Crystal	Space group	Method	Density of states within about 0.4 eV of the Fermi energy [states/eV per atom]
1T-TaS2	P-3m1	vdW-DF3-opt1	0.447